Simulation summary

Q: What does vdW-DF3-opt1 give for monoclinic Hf2SnS6 (C2/m, No. 12)?
A: The directionally averaged hole effective mass (harmonic mean) is 0.660 m_e.

Task: estimate the TPSS result for rhombohedral cesium azide (R-3m, No. 166) (remark: doubtful).
Answer: directionally averaged hole effective mass (harmonic mean) 2.742 m_e

Q: What does LDA (VWN) give for tetragonal Sr2Ca2P2S (I4/mmm, No. 139)?
A: The directionally averaged hole effective mass (harmonic mean) is 0.382 m_e.

Task: estimate the r²SCAN+rVV10+SOC result for AlSnTe3 (P-31m) (remark: doubtful).
Answer: directionally averaged hole effective mass (harmonic mean) 0.561 m_e

Q: What does MGGAC give for monoclinic CsKGe2F6 (Pm, No. 6) (remark: doubtful)?
A: The directionally averaged hole effective mass (harmonic mean) is 1.558 m_e.

Q: What does r²SCAN+D3(BJ)-ATM give for tetragonal MgBeSe2 (I-42d, No. 122)?
A: The directionally averaged hole effective mass (harmonic mean) is 0.553 m_e.

Q: What does PBEsol give for tetragonal Cd4SSe2Te (P-4m2, No. 115)?
A: The directionally averaged hole effective mass (harmonic mean) is 0.145 m_e, the modulus of rigidity (Hill average) is 15.31 GPa, the Hill-averaged Young's modulus is 41.75 GPa, the C11 is 77.88 GPa and the C12 is 32.04 GPa.

Task: estimate the PBEsol result for SrIn2SnO6 (R3) (remark: doubtful).
Answer: directionally averaged hole effective mass (harmonic mean) 3.603 m_e

Q: What does r²SCAN+rVV10 give for SrCaSb (I4/mmm)?
A: The directionally averaged hole effective mass (harmonic mean) is 1.496 m_e.

Task: estimate the PBEsol result for tetragonal YScCu2O2Se2 (P4mm, No. 99).
Answer: directionally averaged hole effective mass (harmonic mean) 0.513 m_e, modulus of rigidity (Hill average) 25.42 GPa, Hill-averaged Young's modulus 70.08 GPa, C11 193.3 GPa and C12 61.77 GPa

Q: What does TASK give for rhombohedral SrSnF6 (R-3m, No. 166) (remark: doubtful)?
A: The directionally averaged hole effective mass (harmonic mean) is 2.832 m_e.

Q: What does r²SCAN give for rhombohedral CdZn4S4Se (R3m, No. 160)?
A: The directionally averaged hole effective mass (harmonic mean) is 0.485 m_e.

Task: estimate the BEEF-vdW result for monoclinic CsRbK2Cl4 (P2/m, No. 10) (remark: doubtful).
Answer: directionally averaged hole effective mass (harmonic mean) 2.201 m_e

Q: What does optB88-vdW give for tetragonal Cu2HOCl (P4mm, No. 99) (remark: doubtful: the gap is so narrow that the bands may be inverted)?
A: The directionally averaged hole effective mass (harmonic mean) is 3.479 m_e.

Q: What does PBEsol give for monoclinic TlLiZn3O4 (Cm, No. 8)?
A: The directionally averaged hole effective mass (harmonic mean) is 0.810 m_e.

Task: estimate the GLLB-SC result for tetragonal zinc titanium nitride (I-42d, No. 122).
Answer: directionally averaged hole effective mass (harmonic mean) 1.046 m_e